* RbSO3F in No. 62: DFT (r2SCAN) average volume of rubidium atoms by Bader partitioning 25.9 Å^3, average volume of sulfur atoms by Bader partitioning 3.9 Å^3, average volume of oxygen atoms by Bader partitioning 18.2 Å^3, average volume of fluorine atoms by Bader partitioning 15.8 Å^3
* intermetallic Ca6Mg23 in No. 225: DFT (r2SCAN) principal EFG component Vzz at the Ca site 1.46 ×10²¹ V/m², EFG asymmetry parameter η at the Ca site 0.00, unsigned quadrupole coupling constant (QCC) of Ca 1.44 MHz, maximum calcium nuclear quadrupole resonance (NQR) frequency 0.308 MHz
* Tl2Al2O(PO4)2 in No. 2: DFT (r2SCAN) Bader partial charge averaged over Tl sites 0.83 e, Bader partial charge averaged over Al sites 2.59 e, Bader partial charge averaged over P sites 3.89 e, Bader partial charge averaged over O sites -1.62 e
* lithium actinium plutonium oxide (LiAcPuO5) in No. 15: r2SCAN+U magnitude of the Pu spin magnetic moment with spin-orbit coupling 1.84 μB